Computed values

| formula | space group | case | functional | volume [Å3/atom] |
|---|---|---|---|---|
| niobium nitride Nb2N3 | P-4m2 | - | r²SCAN | 10.3 |
| silver indium selenide AgIn10Se16 | P-4m2 | ISPIN = 1 | r²SCAN+rVV10 | 26.4 |
| Zn11PbTe8Se4 | P1 | - | r²SCAN+rVV10 | 27.1 |
| Zn5Al18O32 | Cmm2 | - | HSE06 | 9.4 |
| ThMgGe3O9 | R-3 | - | r²SCAN | 11.2 |
| TiV2O4 | P1 | - | r²SCAN | 10.2 |
| Li4BaSrCaSi2N6 | P1 | - | r²SCAN | 13.1 |
| intermetallic HoIrIn | P-62m | - | r²SCAN | 20.9 |